{"formula": "InHg2CuSe4", "sg": "I-4", "case": "(001) biaxial strain, ε = +1%", "xc": "BEEF-vdW", "frequency of the lowest Γ-point optical mode (negative values denote imaginary frequencies) [cm⁻¹]": 27.05}
{"formula": "1T-HfS2", "sg": "P-3m1", "xc": "rev-vdW-DF2", "κl,avg (300 K) [W m⁻¹ K⁻¹]": 12.42, "κ_lat ⊥ c at 300 K [W m⁻¹ K⁻¹]": 17.01, "directionally averaged lattice thermal conductivity at 300 K without isotope scattering [W m⁻¹ K⁻¹]": 12.51}
{"formula": "Sn3TaS5Te3", "sg": "Pm", "xc": "r2SCAN meta-GGA", "remark": "doubtful: it includes the strain energy of another functional's geometry", "enthalpy of formation [eV atom⁻¹]": -0.5}
{"formula": "V4Hf2CN5", "sg": "P3m1", "xc": "PET-MAD-S 1.6 (machine-learned potential)", "arithmetic mean of the Voigt and Reuss shear moduli [GPa]": 138.3, "Young's modulus (Voigt–Reuss–Hill average) [GPa]": 354.8, "elastic constant C11 [GPa]": 429.6, "elastic constant C12 [GPa]": 195.0, "elastic constant C13 [GPa]": 188.4, "elastic constant C33 [GPa]": 440.3}
{"formula": "ordered Ga0.2Al0.8P", "sg": "I-4", "case": "(110) biaxial strain, ε = -0.5%", "xc": "r2SCAN meta-GGA", "lattice parameter c [angstrom]": 5.447, "theoretical density [g/cm³]": 2.710, "average nearest-neighbour interatomic distance [angstrom]": 2.363, "shortest P–neighbor distance in the first coordination shell [angstrom]": 2.362, "maximum distance from P to its first-shell neighbors [angstrom]": 2.368, "out-of-plane strain ε⊥ for the (110) orientation [%]": 0.381}
{"formula": "ZnCd4S4Se", "sg": "R3m", "xc": "r2SCAN meta-GGA", "frequency of the lowest Γ-point optical mode (negative values denote imaginary frequencies) [cm⁻¹]": 28.59, "κl,avg (300 K) [W m⁻¹ K⁻¹]": 9.678, "κ_lat ⊥ c at 300 K [W m⁻¹ K⁻¹]": 10.50, "directionally averaged lattice thermal conductivity at 300 K without isotope scattering [W m⁻¹ K⁻¹]": 10.06}
{"formula": "Ca2K2AsP", "sg": "P-4m2", "xc": "GGA-PBEsol", "enthalpy of formation [eV atom⁻¹]": -0.6}
{"formula": "Mg5AsP7", "sg": "Cm", "xc": "r2SCAN meta-GGA", "d_avg (Mg site to first-shell neighbours) [angstrom]": 2.807}
{"formula": "InGaBAs3", "sg": "Imm2", "xc": "HSE06 hybrid DFT", "calculated minimum direct band gap [eV]": 0.771}
{"formula": "Cu2LuLaO2Se2", "sg": "P4mm", "case": "(100) biaxial strain, ε = +2%", "xc": "r2SCAN meta-GGA", "cell volume per atom [Å³/atom]": 17}
{"formula": "Ga2Al2PBi3", "sg": "R3m", "case": "on the lattice of Ga2Al2PSb3", "xc": "DFT-LDA", "N(E) within ~0.2 eV of EF [states/eV per atom]": 0.075}
{"formula": "ordered Cd0.25Zn0.75Te", "sg": "P-4m2", "xc": "r2SCAN meta-GGA", "cell volume per atom [Å³/atom]": 30}
{"formula": "Hf3ZrO8", "sg": "P2/m", "xc": "GGA-PBEsol", "me* [m_0]": 0.86}
{"formula": "ZnTe", "sg": "P6_3mc", "case": "under an applied pressure of 2 GPa", "xc": "HSE06 hybrid DFT", "frequency of the lowest Γ-point optical mode (negative values denote imaginary frequencies) [cm⁻¹]": 26.19}
{"formula": "Ga2Se2Te", "sg": "R-3m", "case": "(0001) biaxial strain, ε = +0.5%", "xc": "DFT-LDA", "remark": "without LO-TO splitting", "ω_max(Γ) [cm⁻¹]": 228}
{"formula": "In3AlP2Sb2", "sg": "Pmm2", "xc": "AM05", "remark": "doubtful: it includes the strain energy of another functional's geometry", "enthalpy of formation [eV atom⁻¹]": -0.1}
{"formula": "ordered GeSe0.5Te0.5", "sg": "R3m", "xc": "rev-vdW-DF2", "cell volume per atom [Å³/atom]": 27}
{"formula": "Cu3InY2", "sg": "P4mm", "case": "using the Y2AgCu3 cell parameters", "xc": "mBEEF", "N(E) within ~0.2 eV of EF [states/eV per atom]": 0.451}
{"formula": "BeS", "sg": "P4/nmm", "xc": "PET-MAD-S 1.6+D3(BJ) (machine-learned potential)", "cell volume per atom [Å³/atom]": 16}
{"formula": "ZnPd2Ta", "sg": "Fmmm", "xc": "PET-OMat-S (machine-learned potential)", "max. Γ phonon freq. (computed cell) [cm⁻¹]": 213.7}
{"formula": "BaRhAsO6", "sg": "P312", "xc": "SevenNet-0+D3(BJ) (machine-learned potential)", "elastic constant C44 [GPa]": 34.18, "isotropic Poisson ratio (VRH)": 0.342, "polycrystalline longitudinal sound velocity [km/s]": 5.112, "polycrystalline transverse sound velocity [km/s]": 2.504, "Debye temperature (elastic) [K]": 342.6}
{"formula": "ScB3N4", "sg": "P-4m2", "xc": "r2SCAN meta-GGA", "remark": "without LO-TO splitting", "ω_max(Γ) [cm⁻¹]": 1104}
{"formula": "ZnCdTl2F6", "sg": "P4/mmm", "xc": "r2SCAN meta-GGA", "cell volume per atom [Å³/atom]": 16}
{"formula": "ordered GaAs0.6Sb0.4", "sg": "R3m", "xc": "r2SCAN meta-GGA", "frequency of the lowest Γ-point optical mode (negative values denote imaginary frequencies) [cm⁻¹]": 37.84}